Calculated properties

- As4Be2GeSi (No. 82): PET-OMat-S (machine-learned potential) stiffness matrix element C44 63.97 GPa, Poisson's ratio from the Hill-averaged bulk and shear moduli 0.206, polycrystalline P-wave velocity 5.689 km s⁻¹, S-wave velocity of the polycrystalline material 3.462 km s⁻¹, Debye temperature from elastic constants 420.7 K
- nickel vanadium silicide (NiV2Si2) (No. 127): SevenNet-0 (machine-learned potential) stiffness matrix element C44 88.77 GPa, Poisson's ratio from the Hill-averaged bulk and shear moduli 0.347, polycrystalline P-wave velocity 7.294 km s⁻¹, S-wave velocity of the polycrystalline material 3.529 km s⁻¹, Debye temperature from elastic constants 507.5 K
- intermetallic MgAu2Ga (No. 225): LDA stiffness matrix element C44 38.26 GPa, Poisson's ratio from the Hill-averaged bulk and shear moduli 0.449
- titanium tantalum carbide (Ti2TaC) (No. 194): PET-OMat-S (machine-learned potential) (remark: doubtful: the cell is unstable against strain in DFT) stiffness matrix element C44 21.82 GPa, Poisson's ratio from the Hill-averaged bulk and shear moduli 0.411, polycrystalline P-wave velocity 4.862 km s⁻¹, S-wave velocity of the polycrystalline material 1.888 km s⁻¹, Debye temperature from elastic constants 261.7 K
- HfMgTi2As2 (I4mm): PBEsol stiffness matrix element C44 48.47 GPa, Poisson's ratio from the Hill-averaged bulk and shear moduli 0.333, polycrystalline P-wave velocity 4.896 km s⁻¹, S-wave velocity of the polycrystalline material 2.450 km s⁻¹, Debye temperature from elastic constants 316.7 K
- Mo3Co3Cu (R3m): EAM (force field) stiffness matrix element C44 40.64 GPa, Poisson's ratio from the Hill-averaged bulk and shear moduli 0.385, polycrystalline P-wave velocity 4.359 km s⁻¹, S-wave velocity of the polycrystalline material 1.884 km s⁻¹, Debye temperature from elastic constants 263.6 K
- intermetallic NiAu8 (No. 139): EAM (force field) stiffness matrix element C44 48.69 GPa, Poisson's ratio from the Hill-averaged bulk and shear moduli 0.410, polycrystalline P-wave velocity 3.389 km s⁻¹, S-wave velocity of the polycrystalline material 1.326 km s⁻¹, Debye temperature from elastic constants 176.2 K
- rubidium lithium rhodium fluoride (RbLiRhF6) (No. 149): AM05 stiffness matrix element C44 8.41 GPa, maximum spin magnetic moment on a single atom 0.649 Bohr magnetons, Poisson's ratio from the Hill-averaged bulk and shear moduli 0.323, polycrystalline P-wave velocity 3.179 km s⁻¹, S-wave velocity of the polycrystalline material 1.625 km s⁻¹, Debye temperature from elastic constants 211.0 K
- CaZrN2 (R-3m): PET-OMAD-S (machine-learned potential) stiffness matrix element C44 115.8 GPa, Poisson's ratio from the Hill-averaged bulk and shear moduli 0.191, polycrystalline P-wave velocity 8.094 km s⁻¹, S-wave velocity of the polycrystalline material 5.004 km s⁻¹, Debye temperature from elastic constants 699.1 K
- intermetallic NbAl5 (No. 155): MACE-MPA-0 (machine-learned potential) stiffness matrix element C44 77.91 GPa, Poisson's ratio from the Hill-averaged bulk and shear moduli 0.271, polycrystalline P-wave velocity 7.529 km s⁻¹, S-wave velocity of the polycrystalline material 4.219 km s⁻¹, Debye temperature from elastic constants 556.6 K
- SrZrNi2Sb2 (R3m): SevenNet-0 (machine-learned potential) stiffness matrix element C44 24.22 GPa, Poisson's ratio from the Hill-averaged bulk and shear moduli 0.327, polycrystalline P-wave velocity 3.896 km s⁻¹, S-wave velocity of the polycrystalline material 1.976 km s⁻¹, Debye temperature from elastic constants 230.8 K
- intermetallic Fe3Mo (No. 223), lattice fixed to that of CrFe3: r²SCAN (remark: doubtful) stiffness matrix element C44 65.00 GPa, maximum spin magnetic moment on a single atom 2.386 Bohr magnetons, Poisson's ratio from the Hill-averaged bulk and shear moduli 0.316, polycrystalline P-wave velocity 6.492 km s⁻¹, S-wave velocity of the polycrystalline material 3.369 km s⁻¹, Debye temperature from elastic constants 488.2 K
- AgINi2O6 (No. 146): r²SCAN (remark: not the ground state) stiffness matrix element C44 29.39 GPa, maximum spin magnetic moment on a single atom 1.698 Bohr magnetons, Poisson's ratio from the Hill-averaged bulk and shear moduli 0.365, polycrystalline P-wave velocity 5.535 km s⁻¹, S-wave velocity of the polycrystalline material 2.553 km s⁻¹, Debye temperature from elastic constants 379.2 K
- HfFeRhIn (F-43m), on the lattice of HfFeRhAl: PBEsol stiffness matrix element C44 143.7 GPa, maximum spin magnetic moment on a single atom 0.000 Bohr magnetons, Poisson's ratio from the Hill-averaged bulk and shear moduli 0.308, polycrystalline P-wave velocity 5.818 km s⁻¹, S-wave velocity of the polycrystalline material 3.066 km s⁻¹, Debye temperature from elastic constants 422.6 K
- Ca5PdAu4 (P4/mmm): PBEsol stiffness matrix element C44 27.48 GPa, Poisson's ratio from the Hill-averaged bulk and shear moduli 0.324, polycrystalline P-wave velocity 3.280 km s⁻¹, S-wave velocity of the polycrystalline material 1.676 km s⁻¹, Debye temperature from elastic constants 198.3 K
- intermetallic CdCrRh2 (No. 123): PET-OMat-S (machine-learned potential) stiffness matrix element C44 78.36 GPa, Poisson's ratio from the Hill-averaged bulk and shear moduli 0.321, polycrystalline P-wave velocity 4.079 km s⁻¹, S-wave velocity of the polycrystalline material 2.093 km s⁻¹, Debye temperature from elastic constants 283.2 K
- intermetallic FePd6Ni (No. 123): EAM (force field) stiffness matrix element C44 81.18 GPa, Poisson's ratio from the Hill-averaged bulk and shear moduli 0.367, polycrystalline P-wave velocity 4.874 km s⁻¹, S-wave velocity of the polycrystalline material 2.235 km s⁻¹, Debye temperature from elastic constants 311.0 K
- intermetallic Ti2CoAl (No. 139): PET-OMat-S (machine-learned potential) stiffness matrix element C44 97.41 GPa, Poisson's ratio from the Hill-averaged bulk and shear moduli 0.292, polycrystalline P-wave velocity 6.384 km s⁻¹, S-wave velocity of the polycrystalline material 3.462 km s⁻¹, Debye temperature from elastic constants 471.7 K
- cesium sodium vanadium oxide (CsNa2VO4) (No. 121): PET-MAD-S 1.6 (machine-learned potential) stiffness matrix element C44 12.77 GPa, Poisson's ratio from the Hill-averaged bulk and shear moduli 0.323, polycrystalline P-wave velocity 4.388 km s⁻¹, S-wave velocity of the polycrystalline material 2.245 km s⁻¹, Debye temperature from elastic constants 293.3 K
- AlMn5Si2 (No. 139): PBEsol stiffness matrix element C44 151.6 GPa, Poisson's ratio from the Hill-averaged bulk and shear moduli 0.283, polycrystalline P-wave velocity 7.123 km s⁻¹, S-wave velocity of the polycrystalline material 3.920 km s⁻¹, Debye temperature from elastic constants 583.9 K
- Hg2Mn2STe3 (No. 160): SevenNet-l3i5 (machine-learned potential) (remark: not the ground state) stiffness matrix element C44 10.99 GPa, Poisson's ratio from the Hill-averaged bulk and shear moduli 0.363, polycrystalline P-wave velocity 2.978 km s⁻¹, S-wave velocity of the polycrystalline material 1.379 km s⁻¹, Debye temperature from elastic constants 146.5 K
- intermetallic La2AgGa (No. 225), lattice fixed to that of La2AgSi: r²SCAN stiffness matrix element C44 27.55 GPa, Poisson's ratio from the Hill-averaged bulk and shear moduli 0.357, polycrystalline P-wave velocity 3.514 km s⁻¹, S-wave velocity of the polycrystalline material 1.656 km s⁻¹, Debye temperature from elastic constants 185.7 K
- La4ZnAg2Ga (R-3m): SevenNet-l3i5 (machine-learned potential) stiffness matrix element C44 13.65 GPa, Poisson's ratio from the Hill-averaged bulk and shear moduli 0.353, polycrystalline P-wave velocity 3.163 km s⁻¹, S-wave velocity of the polycrystalline material 1.506 km s⁻¹, Debye temperature from elastic constants 166.6 K
- CdO (Fm-3m): LDA stiffness matrix element C44 52.32 GPa, Poisson's ratio from the Hill-averaged bulk and shear moduli 0.340, polycrystalline P-wave velocity 5.355 km s⁻¹, S-wave velocity of the polycrystalline material 2.634 km s⁻¹, Debye temperature from elastic constants 378.8 K; vs measured: Debye temperature 255 K (NaCl structure, diffraction, neutral-atom scattering factors, X-ray Debye-Waller factors)
- strontium lanthanum tantalum oxide (Sr2LaTaO6) (No. 148): MACE-MPA-0 (machine-learned potential) stiffness matrix element C44 44.60 GPa, Poisson's ratio from the Hill-averaged bulk and shear moduli 0.309, polycrystalline P-wave velocity 5.462 km s⁻¹, S-wave velocity of the polycrystalline material 2.871 km s⁻¹, Debye temperature from elastic constants 382.4 K
- In2S2Se (No. 109): PET-OMat-S (machine-learned potential) stiffness matrix element C44 0.97 GPa, Poisson's ratio from the Hill-averaged bulk and shear moduli 0.398
- intermetallic MoCo2Pt (No. 123): SevenNet-0 (machine-learned potential) stiffness matrix element C44 64.29 GPa, Poisson's ratio from the Hill-averaged bulk and shear moduli 0.381, polycrystalline P-wave velocity 4.900 km s⁻¹, S-wave velocity of the polycrystalline material 2.145 km s⁻¹, Debye temperature from elastic constants 307.4 K
- mercury sulfide (HgS) (No. 160): PET-OMat-S (machine-learned potential) stiffness matrix element C44 14.01 GPa, Poisson's ratio from the Hill-averaged bulk and shear moduli 0.350, polycrystalline P-wave velocity 3.138 km s⁻¹, S-wave velocity of the polycrystalline material 1.507 km s⁻¹, Debye temperature from elastic constants 168.2 K; vs measured: HgS (cinnabar, P3121): longitudinal speed of sound 2.4 km/s, transverse speed of sound 1.27 km/s; HgS (phase not stated): Debye temperature 152 K (calorimetric, extrapolated to 0 K)
- Cd8S5Se2Te (No. 156): Stillinger-Weber (force field) stiffness matrix element C44 31.94 GPa, Poisson's ratio from the Hill-averaged bulk and shear moduli 0.249, polycrystalline P-wave velocity 4.422 km s⁻¹, S-wave velocity of the polycrystalline material 2.558 km s⁻¹, Debye temperature from elastic constants 283.3 K
- GeMn2Ru4Si (No. 123): SevenNet-0 (machine-learned potential) stiffness matrix element C44 51.02 GPa, Poisson's ratio from the Hill-averaged bulk and shear moduli 0.412, polycrystalline P-wave velocity 5.666 km s⁻¹, S-wave velocity of the polycrystalline material 2.194 km s⁻¹, Debye temperature from elastic constants 312.9 K
- AsIn6N2P3 (No. 156): r²SCAN stiffness matrix element C44 28.06 GPa, Poisson's ratio from the Hill-averaged bulk and shear moduli 0.316, calculated Vickers hardness (empirical relation) 4.867 GPa, polycrystalline P-wave velocity 4.699 km s⁻¹, S-wave velocity of the polycrystalline material 2.438 km s⁻¹, Debye temperature from elastic constants 287.5 K
- intermetallic ZrPd2In5 (No. 139): PET-OMat-S (machine-learned potential) stiffness matrix element C44 36.54 GPa, Poisson's ratio from the Hill-averaged bulk and shear moduli 0.332, polycrystalline P-wave velocity 3.702 km s⁻¹, S-wave velocity of the polycrystalline material 1.857 km s⁻¹, Debye temperature from elastic constants 226.1 K